{"compound": "monoclinic Ba₂SrWO₆", "space_group": "C2/m, monoclinic", "system": "+2.25% equibiaxial strain in (010), other strain components zero", "method": "r2SCAN+rVV10", "calculated smallest direct gap [eV]": 3.272}
{"compound": "antiperovskite Ba3SnO", "space_group": "Pm-3m", "system": "+3% biaxial strain in the (001) plane", "method": "r2SCANh+SOC", "calculated smallest direct gap [eV]": 0.332, "strain energy E_s [meV per atom]": 15.62, "average in-plane stress (tensile positive) [GPa]": 2.312}
{"compound": "orthorhombic Li₈SnGeO₈", "space_group": "Amm2, orthorhombic", "system": "+3% shear deformation between [010] and [001]", "method": "evGW@r2SCAN", "calculated smallest direct gap [eV]": 6.796, "median energy of optical excitations [eV]": 13.61}
{"compound": "vacancy-ordered double perovskite Rb₂PtCl₆", "system": "(001) biaxial strain, ε = -0.5%", "method": "PBEsol", "calculated smallest direct gap [eV]": 1.764}
{"compound": "rhombohedral IrYF₆", "space_group": "R-3, rhombohedral", "method": "r2SCAN+SOC", "calculated smallest direct gap [eV]": 2.532}
{"compound": "BaPtO3", "space_group": "P6322", "method": "GW (G0W0@r2SCAN)", "calculated smallest direct gap [eV]": 4.074}
{"compound": "C8H16N2O8S2", "space_group": "P-1", "system": "-1% uniaxial strain along [001]", "method": "OFR2", "calculated smallest direct gap [eV]": 3.500}
{"compound": "triclinic C₂₈H₂₄N₂O₄Se₄", "space_group": "P-1, triclinic", "method": "r2SCAN+D3(BJ)", "calculated smallest direct gap [eV]": 1.285}